According to GGA-PBEsol, Cu substituting for Au in NbAu2 (Cmcm) (1 in 24) has an energy of substitution of 0.49 eV. According to r²SCAN, Pb substituting for Si in SrAgCuSi2 (I-4m2) (1 in 10) has an energy of substitution of 0.45 eV. According to rev-vdW-DF2, an Ir_{Pt} center (4-fold site) in Ba2Pt3AuGa4 (P-4m2) (1/12 substitution) (remark: doubtful: it includes the strain energy of another functional's geometry) has an energy of substitution of 1.12 eV. At the HSE level, an In_{Pb} center (next to 3 S and 3 Se) in Pb5S2Se2Te (Cm) (1/15 substitution) shows an energy of substitution of 0.74 eV. At the GGA-PBEsol level, a Fe_{Mo} center (site 3 of 3) in TaMo3Se8 (Pm) (1/6 substitution) (remark: doubtful: it includes the strain energy of another functional's geometry) shows an energy of substitution of 1.44 eV. According to GGA-PBEsol, a Zn_{Li} center in LiInW2O8 (C2/c) (1/4 substitution) has an energy of substitution of 2.56 eV. According to r²SCAN, N substituting for O (site 1 of 2) in KSrNb2O6 (Cmmm) (1 in 18) has an energy of substitution of 3.10 eV. According to r²SCAN, a P_{N} center in Zr6In2N (Fm-3m) (1/4 substitution) has an energy of substitution of 1.33 eV. According to HSE, an As_{Si} center in Ca2Pd3Si (R-3m) (1/4 substitution) has an energy of substitution of -0.14 eV. At the HSE level, Al substituting for Co (6-fold site) in Hf4Co7Si6 (Im-3m) (1 in 14) (remark: doubtful: it includes the strain energy of another functional's geometry) shows an energy of substitution of 1.72 eV. According to SevenNet-0 (machine-learned potential), a Pd_{Hf} center (15-fold site) in Hf5Si3 (P-31m) (1/30 substitution) has an energy of substitution of 0.69 eV. According to GGA-PBEsol, a Se_{Sb} center in Al6PAs4Sb (Pm) (1/4 substitution) (remark: doubtful) has an energy of substitution of -0.80 eV. According to HSE, a Cl_{Br} center (site 2 of 2) in Tl2InBiBr6 (R3) (1/18 substitution) (remark: doubtful: it includes the strain energy of another functional's geometry) has an energy of substitution of -0.24 eV. At the GGA-PBEsol level, a Sn_{Cu} center (site 2 of 2) in enargite-type Cu3SbS4 (1/12 substitution) shows an energy of substitution of 0.41 eV. At the r²SCAN level, a S_{P} center (next to 2 Ga and 2 In) in InGaPAs (Pmm2) (1/8 substitution) (remark: doubtful) shows an energy of substitution of 0.29 eV. At the HSE level, a Zn_{Cu} center in stannite-type Cu2HgSnTe4 (1/8 substitution) shows an energy of substitution of 0.06 eV. According to GGA-PBEsol, a Zn_{Al} center (site 1 of 4) in Al6As5Sb (Pmm2) (1/12 substitution) has an energy of substitution of 0.92 eV. According to GGA-PBEsol, a Mo_{Mn} center in MnAgIn2Te4 (I-42m) (1/4 substitution) has an energy of substitution of 1.94 eV. At the GGA-PBEsol level, a C_{N} center (next to 3 Hf, 2 N and 3 Ti) in HfZrTiN3 (P-6m2) (1/24 substitution) shows an energy of substitution of 1.99 eV. According to r²SCAN, a Ga_{Al} center in AgZn2AlTe4 (I-42m) (1/4 substitution) has an energy of substitution of 0.39 eV. According to vdW-DF2, a Cd_{Ga} center in NiGaF6 (R-3) (1/4 substitution) (remark: doubtful: it includes the strain energy of another functional's geometry) has an energy of substitution of 2.74 eV. At the LDA level, Pb substituting for Sb in Au2In2SnSb (P-4m2) (1 in 4) (remark: doubtful: it includes the strain energy of another functional's geometry) shows an energy of substitution of -0.07 eV. According to LAK, Pb substituting for Bi (site 1 of 2) in Ca8Bi5S (I-4) (1 in 10) (remark: doubtful: it includes the strain energy of another functional's geometry) has an energy of substitution of 0.97 eV. According to r²SCAN, Sb substituting for Ge (site 2 of 2) in Co2GeSi (R3) (1 in 8) has an energy of substitution of 1.53 eV. According to LDA, a Si_{P} center in Al2PBi (I-42d) (1/8 substitution) (remark: doubtful: it includes the strain energy of another functional's geometry) has an energy of substitution of 1.88 eV. At the PET-OMat-S (machine-learned potential) level, a Li_{Cu} center in Cu3AsS4 (P-43m) (1/12 substitution) shows an energy of substitution of -1.52 eV. According to GGA-PBEsol, an As_{Bi} center in K4ZnBi2 (C2221) (1/8 substitution) has an energy of substitution of -0.17 eV. According to r²SCAN, an Al_{Zn} center in LaAgZn2 (Fm-3m) (1/16 substitution) has an energy of substitution of 0.04 eV. At the r²SCAN+D3(BJ)-ATM level, an I_{Se} center (site 1 of 3) in BaYBSe4 (P21/m) (1/16 substitution) shows an energy of substitution of 0.72 eV. According to r²SCAN+SOC, Cl substituting for C in Hf4GaGeC2 (P-6m2) (1 in 8) (remark: doubtful: it includes the strain energy of another functional's geometry) has an energy of substitution of 2.61 eV. According to PET-MAD-S 1.6 (machine-learned potential), a Sn_{Sb} center (site 2 of 2) in AuSb4Te7 (P-3m1) (1/12 substitution) (remark: doubtful: it includes the strain energy of another functional's geometry) has an energy of substitution of -0.25 eV. At the GGA-PBEsol level, Pb substituting for Sb in Ca6NiSb2 (P-62m) (1 in 12) shows an energy of substitution of 1.25 eV.